Calculated properties

Formula  Space group  Case  Theory  Result
stannite-type Cu₂ZnGeTe₄  -  under +3.38% shear between [001] and [100]  r²SCAN  energy relative to the unstrained cell 3.522 meV/atom; shear stress 1.192 GPa
Al2Te3  I41md  +1.2% uniaxial strain along [110]  CHGNet 0.3.0+D3(BJ) (machine-learned potential)  energy relative to the unstrained cell 0.018 meV/atom; uniaxial stress, positive in tension 0.052 GPa
tetragonal Ba₃In₂O₆  I4/mmm, No. 139  under biaxial strain of -2.4% in the (001) plane  PET-OMat-S (machine-learned potential)  energy relative to the unstrained cell 12.97 meV/atom; mean in-plane stress, positive in tension -4.950 GPa
HgTe  F-43m  -1% biaxial strain in the (110) plane  Stillinger-Weber (force field)  energy relative to the unstrained cell 1.341 meV/atom; mean in-plane stress, positive in tension -0.639 GPa